MgAl2Se4 (space group I-4, #82), neutral Al interstitial (Al_i), 35 atoms per supercell
functional: r2SCAN meta-GGA
largest shift of a host atom: 0.551 Å

tetragonal BaTiO3, neutral O-site vacancy (V_O) (next to 1 Ti), 30 atoms per supercell
functional: GGA-PBEsol
remark: doubtful: the cells may differ in a second way, such as a distortion that only some of them made, so their differences needn't come from the stated change
largest shift of a host atom: 0.311 Å

Ta3TiC2Sn2 (space group P3m1, #156), neutral Ta interstitial (Ta_i), 32 atoms per supercell
functional: r2SCAN meta-GGA
largest shift of a host atom: 2.336 Å

ordered YPt2Ge1.5Si0.5 (space group P-4m2, #115), neutral Ar in an interstitial position (Ar_i), 30 atoms per supercell
functional: r2SCAN meta-GGA
largest shift of a host atom: 0.790 Å

ordered Ga0.75Al0.25P (space group P-1, #2), neutral P interstitial (P_i), 32 atoms per supercell
functional: r2SCAN meta-GGA
largest shift of a host atom: 0.555 Å

HfPtS2Se2 (space group P3m1, #156), neutral F in an interstitial position (F_i), 24 atoms per supercell
functional: r2SCAN+D3(BJ)
largest shift of a host atom: 0.485 Å

AlSbSe4 (space group C2/m, #12), neutral Al interstitial (Al_i), 36 atoms per supercell
functional: r2SCAN+D3(BJ)
largest shift of a host atom: 0.193 Å

Ag2Al (space group P-62m), neutral Al interstitial, 27-atom cell
functional: r2SCAN meta-GGA
largest shift of a host atom: 1.267 Å

HgIn2S4 (space group I41/amd, #141), neutral S interstitial (S_i), 28 atoms per supercell
functional: r2SCAN meta-GGA
largest shift of a host atom: 1.192 Å

TlMnAlF6 (space group P312, #149), neutral He in an interstitial position (He_i), 27 atoms per supercell
functional: HSE06 hybrid DFT
largest shift of a host atom: 0.056 Å

Pb3Cd3S5Se (space group P1, #1), neutral Se interstitial (Se_i), 24 atoms per supercell
functional: r2SCAN meta-GGA
largest shift of a host atom: 2.192 Å

V2Pt3Se5Te5 (space group P1, #1), neutral Te interstitial (Te_i), 30 atoms per supercell
functional: r2SCAN+D3(BJ)
largest shift of a host atom: 1.596 Å

Ag2GaAl6 (space group C2/m, #12), neutral O in an interstitial position (O_i), 27 atoms per supercell
functional: r2SCAN meta-GGA
largest shift of a host atom: 0.308 Å

SiSn (space group Pmm2), neutral O interstitial, 24-atom cell
functional: r2SCAN meta-GGA
largest shift of a host atom: 0.439 Å

SnZnO2 (space group P-1, #2), neutral Sn interstitial (Sn_i), 32 atoms per supercell
functional: HSE06 hybrid DFT
largest shift of a host atom: 1.180 Å

Ca2Ir3Si (space group R-3m, #166), neutral H in an interstitial position (H_i), 24 atoms per supercell
functional: r2SCAN meta-GGA
largest shift of a host atom: 0.104 Å

Ru2BiO6 (space group P-31m), neutral Bi interstitial, 27-atom cell
functional: r2SCAN meta-GGA
largest shift of a host atom: 2.163 Å

CdHg2Te3 (space group Pmm2, #25), neutral Hg interstitial (Hg_i), 24 atoms per supercell
functional: r2SCAN meta-GGA
largest shift of a host atom: 0.149 Å

Rb2PdH6 (space group Fm-3m, #225), neutral H interstitial (H_i), 36 atoms per supercell
functional: r2SCAN meta-GGA
largest shift of a host atom: 1.567 Å

RbAgInCl6 (space group C2, #5), neutral Ag interstitial (Ag_i), 27 atoms per supercell
functional: GGA-PBEsol
largest shift of a host atom: 0.461 Å

Ba2Sc2O5 (space group Ima2, #46), neutral Cu in an interstitial position (Cu_i), 36 atoms per supercell
functional: r2SCAN meta-GGA
largest shift of a host atom: 0.288 Å

CaWO4 (space group C2/c), neutral W interstitial, 24-atom cell
functional: r2SCAN meta-GGA
largest shift of a host atom: 0.390 Å

TlGaO2 (space group Ima2, #46), neutral Ar in an interstitial position (Ar_i), 32 atoms per supercell
functional: r2SCAN meta-GGA
largest shift of a host atom: 1.561 Å

Ba2SnBi2 (space group P4/mbm, #127), neutral H in an interstitial position (H_i), 30 atoms per supercell
functional: r2SCAN meta-GGA
largest shift of a host atom: 0.042 Å

Ru2PtNiAl4 (space group R-3m, #166), neutral H in an interstitial position (H_i), 32 atoms per supercell
functional: r2SCAN meta-GGA
largest shift of a host atom: 0.162 Å

Sr2MgIn7 (space group P-4m2, #115), neutral C in an interstitial position (C_i), 30 atoms per supercell
functional: r2SCAN meta-GGA
largest shift of a host atom: 0.397 Å

La6ZrO12 (space group R-3, #148), neutral O interstitial (O_i), 38 atoms per supercell
functional: r2SCAN meta-GGA
largest shift of a host atom: 0.259 Å

Ta5Pd (space group P4/mmm), neutral H interstitial, 24-atom cell
functional: r2SCAN meta-GGA
largest shift of a host atom: 0.150 Å

Sr2Sb2O2S3 (space group C2/m), neutral O vacancy, 27-atom cell
functional: HSE06 hybrid DFT
largest shift of a host atom: 0.294 Å

B3N2As (space group P3m1, #156), neutral N interstitial (N_i), 48 atoms per supercell
functional: r2SCAN meta-GGA
largest shift of a host atom: 0.525 Å

skutterudite EuFe4Sb12, neutral Fe interstitial (Fe_i), 34 atoms per supercell
functional: GGA-PBEsol
remark: not the ground state
largest shift of a host atom: 0.330 Å

InAlS3 (space group P63/mmc, #194), neutral In interstitial (In_i), 30 atoms per supercell
functional: r2SCAN meta-GGA
largest shift of a host atom: 1.251 Å